First-principles data

crystal & space group & system & functional & remark & result \\
\hline
cyclo[C(CF3)CHC(CF3)OSiO] adsorbed on Cu(111) & - & - & optB88-vdW//rev-vdW-DF2 & the same calculation in rev-vdW-DF2 missed its lab check & formation energy relative to HF(g), CH4(g), H2O(g), SiH4(g) and H2(g) 8.07 eV \\
α-cristobalite SiO2(101) with 4.9 single silanols per nm² & - & band of the O-H stretch of weakly hydrogen-bonded OH bonded to Si (2 modes per cell) at the reacting site before the step Mo(CO)6 → Mo(CO)5* + CO, 1.6 nm² cell & r2SCAN+rVV10 & - & mean internuclear distance r of the bonds taking part in the stretch 0.968 Å; bond-parallel Cartesian force constant k_∥ between the two bonded atoms 47.1 eV/Å²; hydrogen-bonding distance r(H···O) 2.30 Å \\
Zn in place of one Ta atom 1.3 Å below the Al-terminated Al3Ta(110) surface & - & Zn relaxes off the site & r2SCAN+rVV10 on rescaled rev-vdW-DF2 geometries & the same calculation in rev-vdW-DF2 missed its lab check on pure metals & Zn_Ta defect formation energy with chemical potentials from solid Zn and solid Ta 1.67 eV; seg. energy (ref. like site at depth 4.0 Å, negative favors this site) -0.53 eV \\
gas-phase reaction WF6(NH2Me) → WF6 + MeNH2 & - & - & a collision-limit estimate on PBE0-D3(BJ) & not checked against measurements; at the collision or kT/h limit & log10 of an upper bound on the high-pressure rate constant in s⁻¹ at 400 °C 13.1 \\
gas-phase reaction MgCp(SH) → MgCp + SH & - & - & CCSD(T)//PBE0-D3(BJ) & not checked against measurements & bond dissociation enthalpy, ΔH_298 353.3 kJ/mol \\
bulk InP (F-43m) in which 3.12% of the phosphorus sites are occupied by sulfur (impurity density 6.1×10²⁰ cm⁻³) & - & periodic array of neutral dopants, at the undoped r2SCAN+rVV10 lattice, no spin-orbit coupling & HSE06 on r2SCAN geometries & this method missed its lab check; the Fermi level is uncertain; the sampled k-points may miss some valleys & Fermi level position with respect to the valence band edge (E_F − E_v) 2.357 eV; increase in the optical absorption threshold energy 1.069 eV \\
TiRhSi & #62 & r2SCAN structure, axes b < a < c & r2SCAN + SOC & - & average carrier speed at the Fermi level 2.18 ×10⁵ m/s \\
Si(100) 2×1 with both atoms of every dimer bearing one H & - & etch step (*Si)2(*SiH)Si(OH) + H2O(g) → (*Si)2Si(OH)2 + *SiH2 (H2O breaking the Si-Si dimer bond), 1.18 nm² cell & transition-state theory on HSE06-D3(BJ)//r2SCAN+rVV10 & r2SCAN+rVV10 missed its lab check on barriers & common logarithm of the reaction frequency per free site in s⁻¹ at 25 °C, gas supplied at 1 Torr -13.7; common logarithm of the reaction frequency per free site in s⁻¹ at 250 °C, gas supplied at 1 Torr -6.8; common logarithm of the reaction frequency per free site in s⁻¹ at 600 °C, gas supplied at 1 Torr -3.1; log10 of the kinetic constant in s⁻¹ for the adsorbed molecule passing over the barrier at 25 °C -10.0; log10 of the kinetic constant in s⁻¹ for the adsorbed molecule passing over the barrier at 250 °C -0.6; log10 of the kinetic constant in s⁻¹ for the adsorbed molecule passing over the barrier at 600 °C 4.4 \\
O-deficient Y-doped monoclinic Hf0.5Zr0.5O2 (P21/c), 6.25% of cations replaced by Y, 1.56% of O sites vacant to balance the dopant and 1.56% more vacant and uncompensated & - & stress-free, one quasi-random Hf15Zr15Y2O62 cell & DFT-PBEsol & not checked against measurements & relative energy with respect to the ferroelectric Pca2_1 phase -39.0 meV per formula unit \\
first transition state in the aqueous cleavage of the Si-N bond of Si(OH)3-NHSiH3 (a cluster model of silicon nitride) by F⁻ & - & 3 further explicit waters, etchant at 1 mol/L, associative path; at this point: Si-F forms & B3LYP-D4/C-PCM & - & Si–N distance to the leaving group 1.733 Å; imag. freq. (abs. value) 126 1/cm; length of the forming Si–F bond 2.166 Å; angle θ between the incipient bond and the bond to the leaving group (LG) 80 degrees \\
initially bare α-Al2O3(0001), after replacing 5.1 O per nm² by 2 Br each & - & reaction O(surface) + 2 HBr(g) → 2 Br(surface) + H2O(g), 1.37 nm² cell & rev-vdW-DF2//r2SCAN+rVV10 & not checked against measurements; a rebuilt layer, which a real surface needn't reach & cumulative average reaction energy up to this coverage, starting from zero -0.71 eV; mean ΔE_rxn from 2.9 nm⁻² up to this coverage 0.40 eV \\
nitrogen incorporated in place of oxygen in an amorphous oxide of In, Ga and Zn in the atomic ratio 1:2:1 & - & at an O site originally bonded to Ga at 1.88 Å, Zn at 2.03 Å, Zn at 2.12 Å, In at 2.32 Å, Fermi level at the conduction band minimum, against ½N2 and ½O2 & hybrid DFT (HSE06) & a learned potential made the glass; not checked against measurements, and a related check on crystals missed; one site in one model & formation energy at charge +1 5.98 eV; formation energy at charge -1 3.17 eV \\
ytterbium-doped wurtzite GaN (8.33% of cation sites) & - & stress-free, one quasi-random Ga44Yb4N48 cell, lowest unconstrained path found for polarization reversal in 48 formula units & r2SCAN+rVV10 & 4f levels left out & volume per cation at the transition state 23.98 Å³; lattice parameter ratio c/a of the transition-state structure 1.633; computed E_g (at the transition state) 2.17 eV \\
interstitial F at the coincidence interface of C54 TiSi2(001) with two sheets of graphene & - & one solute atom per 0.59 nm², matched at 1:4 surface cells, rotated by 0.1°, graphene strained by -2.8% and -3.4%, with a the shortest axis and c the longest & r2SCAN+rVV10 & not checked against measurements; an idealized interface, with no sites tried inside the graphene & segregation energy at the most stable site, relative to an interstitial site in bulk TiSi2 (negative = favourable) -3.63 eV \\
gaseous Si(O)Me2 & - & name: dimethyloxosilicon & ωB97M-V//ωB97X-D3(BJ) & - & O(2p) character of the hole left by vertical ionisation 78 %; C(2p) character of the hole left by vertical ionisation 15 %; root-mean-square (RMS) radius of the orbital from which the electron is removed in vertical ionization 1.4 Å \\
model native oxide of Cu: Cu2O(100), bridging OH coverage 5.6 per nm² & - & reaction O-H* + RuO4 → O-RuO3(OH)*, 1.43 nm² cell, gas at 10 Pa & transition-state theory on r2SCAN+rVV10 & this method missed its lab check on sticking probabilities; a lower path may exist; a structure isn't fully relaxed; an electron probably moves on adsorption; the path was followed in a higher electronic state & Arrhenius activation energy of the surface reaction starting from the adsorbed state at 250 °C 1.00 eV; log10(ν / s⁻¹) of the reaction out of the adsorbed state at 250 °C 12.5; base-10 logarithm of the unimolecular rate constant from the adsorbed state in s⁻¹ at 250 °C 2.9; log10 of forward reaction events per site per second at 250 °C, disregarding the reverse reaction 2.9 \\
the reaction cyclo[CCCH2CHCCHCHCH2]* → cyclo[CCCH2CHCCCHCH2]* + H* on Rh(211) & - & - & rev-vdW-DF2 & not checked against measurements & reaction energy at infinite separation of the adsorbed species -0.33 eV \\
reaction Ru(tmm)* + O* → Ru* + CH2C(CH2)CH2O* on Ru(0001) & - & tmm: trimethylenemethane & optB88-vdW//rev-vdW-DF2 & this method puts whole depositions too far uphill & reaction energy at infinite separation of the adsorbed species 0.86 eV \\
amorphous Si4O5N2 & - & one H2 molecule, at one cell's bottleneck, in a ring of 6 Si, 1 N and 5 O atoms, centred 2.11 Å from the nearest atom of the undisturbed glass, closest contact H to O 2.17 Å, at the transition state & r2SCAN+rVV10 & a learned potential made the glass & QTAIM charge of the molecule 0.00 e; intramolecular bond distance 0.737 Å; displacement of the most displaced atom of the amorphous host 0.24 Å; distortion energy of the glass matrix 0.15 eV \\
magnesium-doped ZrO2, monoclinic P21/c polymorph, 3.12% cation-site substitution, 1.56% of O sites vacant as compensation & - & clamped to the polar phase's (001) plane at 0% biaxial strain, in its own lowest orientation, one quasi-random Zr31MgO63 cell & DFT-PBEsol & not checked against measurements & computed E_g (counting any defect levels) 3.62 eV \\
InGaZnO4 (amorphous, low density, 5.24 g/cm³) & - & Ga atom (bonded to 4 O; 2.67 Å from the defect) at interstitial H (charge -1; as a hydroxyl; nearest metals Ga at 2.3 Å, Zn at 2.6 Å, Ga at 2.7 Å, Ga at 3.0 Å and In at 3.6 Å) & DFT (r2SCAN) & not checked against measurements; a learned potential made the glass; metals trap two of the electrons, and in HSE06 such forms are almost never as stable as charge +1; without the cell's charged background, about 0.2 eV higher per unit of positive charge; with the core hole its sign may differ & initial-state Ga 1s core-level shift (CLS) from the mean Ga binding energy in the defect-free film 0.03 eV; defect-induced initial-state shift in the Ga 1s binding energy of the same atom -0.10 eV \\
the reaction C2H4* → CH2CH* + H* on Co/Si-terminated CoSi2(110) & - & - & r2SCAN+rVV10//rev-vdW-DF2 & the same calculation in rev-vdW-DF2 missed its lab check & activation energy from the adsorbed reactant 0.89 eV; transition-state energy referenced to the vapour-phase reactant -0.72 eV \\
MgO & #225 & interstitial F, in the lowest form on its migration path & DFT (r2SCAN) & not checked against measurements & relaxation volume (charge state +1, electron reservoir at the VBM) 15.3 Å³; V_rel (q = +1, E_F = CBM) 25.1 Å³ \\
*MoOF → *MoF + *O over Mo(110) & - & - & optB88-vdW//rev-vdW-DF2 & the same calculation in rev-vdW-DF2 missed its lab check & activation energy from the adsorbed reactant 0.65 eV \\